Simulation summary

Within optPBE-vdW, monoclinic N6Zn [C2, #5] (biaxial ε_∥ = -2%, (001) plane) is found to have a hole conductivity effective mass (directional harmonic mean) of 1.816 m₀.
monoclinic Ba2PbSrTe4 [P2/m, #10] was studied in WC, where its E_form equals -1.4 eV atom⁻¹.